Computed values

When W substituting for Ru at the coincidence interface of RuAl(110) with Ta-terminated WC-type TaN(0001) (one solute atom per 1.51 nm², matched at 6:10 surface cells, rotated by 24.7°, TaN strained by 1.6% and -0.5%) is calculated with r2SCAN (remark: not checked against measurements; an idealized interface, with no sites tried inside the TaN; the host has moments that may be an artifact; the conductor would break within itself first), the energy to move a solute from a substitutional site in bulk RuAl to the RuAl fracture surface (negative if bound) is -0.99 eV.